[DFT-PBEsol] Ga impurity in the Σ17 (410)/[001] symmetrical tilt grain boundary of fcc Cu, one solute atom per 0.79 nm² (remark: the same calculation in r2SCAN missed its lab check): min E_seg vs. substitutional solute in bulk Cu (E_seg < 0: segregation favored) = -0.18 eV